Simulation summary

Calculations on the (101) surface of Hf2PdCu2 [P4/mbm] (12.3 Å film) with vdW-DF3-opt2 yield an E_vac − E_F of 4.1 eV.
With vdW-DF3-opt2, we obtain for the (100) face of Pd3Au3Cu2 [Immm, #71] (9.8 Å film) an average DOS within approximately ±0.2 eV of the Fermi level of 0.507 states/eV per atom.
With PBEsol, we obtain for the (010) face of V3Cu [Cmmm, #65] (3.9 Å film) an E_vac − E_F of 4.4 eV.
Calculations on a neutral missing Al atom (9-fold site) in La2Zn2Al3 [P2_1/m, #11] (28-atom cell) with LDA yield an average DOS within approximately ±0.4 eV of the Fermi level of 0.614 states/eV per atom.
With PBEsol, we obtain for the (110) face of Cs5AgBr4 [I4/mmm, #139] (3.6 Å film) a surface formation energy of 0.1 J m-2.
Calculations on the (100) surface of Cd5SSe4 [I-4m2] (8.5 Å film) with HSE06 yield an electron affinity of 4.0 eV.
Calculations on the (11-20) face of InAl2NAs2 [P3m1, #156] (9.6 Å film) with LDA yield an ionisation energy of 5.4 eV.
Calculations on the (11-20) face of MgHf4InN2 [P-6m2, #187] (8.0 Å film) with PBEsol yield an E_vac − E_F of 3.4 eV.
With r2SCAN, we obtain for a (001) surface slab of La8PdSn2 (about 13 Å thick (on the ordered crystal's own axes), with Sc for the outermost La) an E_vac − E_F of 3.3 eV.
Calculations on a neutral missing S atom (site 2 of 5) in Cd5ZnS5Te [P3m1, #156] (36-atom cell, from the pure elements) with HSE06 (remark: doubtful: it includes the strain energy of another functional's geometry) yield a ΔE_f of 3.1 eV.
Calculations on FeCo2Ga [P4/mmm] with PBEsol+DMFT yield a largest paramagnetic-state d-shell local moment at long times of 2.466 μB and a maximum short-time (τ = 0) d-shell moment of 2.697 μB.
Calculations on a neutral missing O atom in Ba2ZrFeO6 [I4/mmm, #139] (30-atom cell) with PBEsol (remark: doubtful: the cell isn't fully relaxed) yield an average DOS within approximately ±0.4 eV of the Fermi level of 0.381 states/eV per atom, a spin polarisation near the Fermi level of -43.09 %, a M_tot per cell of 10.43 μB and a highest spin moment of any atom of 2.896 μB.
Calculations on the (100) face of CaFePN [P4/nmm, #129] (5.4 Å film) with vdW-DF-cx yield an average DOS within approximately ±0.2 eV of the Fermi level of 0.422 states/eV per atom, a spin polarisation near the Fermi level of -29.51 % and a highest spin moment of any atom of 1.525 μB.
Calculations on a Bi-on-Se substitution (site 3 of 3) in zirconium triselenide (ZrSe3) [P2_1/m, #11] (8.33% Bi) with r2SCAN+D3(BJ) yield an a-axis length of 5.378 Å, a cell parameter along the b axis of 3.712 Å, a length of lattice vector c of 9.621 Å, an avg. dopant–NN distance (4 neighbors) of 3.036 Å and a change in average atomic volume of -0.665 %.
With vdW-DF-C09, we obtain for an Au-on-Co substitution (next to 9 Co, 1 Fe and 2 Ni) in FeCo7Ni2 [P-1, #2] (1 in 21) (remark: doubtful: it includes the strain energy of another functional's geometry) a substitution energy E_sub of 0.9 eV.
Calculations on YAuAgAl [F-43m, #216] with TPSS yield an average DOS within approximately ±0.4 eV of the Fermi level of 0.380 states/eV per atom.
With r2SCAN, we obtain for a Zn-on-Al substitution (next to 12 Ti) in Ti8Al3 [C2/m, #12] (1 in 9) an a-axis length of 9.355 Å, a cell parameter along the b axis of 3.911 Å, a length of lattice vector c of 10.23 Å, an avg. dopant–NN distance (12 neighbors) of 2.864 Å and a change in average atomic volume of -0.395 %.
Calculations on CaPd4Bi2 [P4_2/mnm, #136] with WC yield an average DOS within approximately ±0.4 eV of the Fermi level of 0.534 states/eV per atom.
With SOGGA, we obtain for an In-on-Pd substitution in SrPdAgGe2 [I-4m2, #119] (1 in 5) an average DOS within approximately ±0.4 eV of the Fermi level of 0.402 states/eV per atom.
With r2SCAN, we obtain for Ca2Mg2Cu [R-3m, #166] an atomic volume of 26 A^3/atom.
With PBEsol, we obtain for the (10-10) surface of CoPt2 [P-62m] (12.6 Å film) a mean distance to the closest neighbouring atom of 2.567 Å, a slab thickness d between the centres of the outermost atoms of 10.79 Å and a shortest interatomic distance d_min of 2.517 Å.
Calculations on the (001) surface of Co3PdNi [Cmcm] (8.1 Å film) with PBEsol yield a mean distance to the closest neighbouring atom of 2.411 Å, a slab thickness d between the centres of the outermost atoms of 6.541 Å and a shortest interatomic distance d_min of 2.360 Å.
With HSEsol, we obtain for ordered In2S1.5Se1.5 [C2, #5] a calculated direct band gap of 0.670 eV.
Calculations on an As-on-Ge substitution (site 2 of 2) in Y8Ge5S [I-4, #82] (1 in 10) with r2SCAN yield an a-axis length of 8.723 Å, a length of lattice vector c of 8.882 Å, an avg. dopant–NN distance (8 neighbors) of 3.049 Å and a change in average atomic volume of -0.046 %.